Within DFT-HSE06, NaP₅ (sodium phosphide) (Pnma, orthorhombic) is found to have a calculated E_g^dir of 2.07 eV and a calculated band gap in the presence of spin-orbit coupling of 2.06 eV.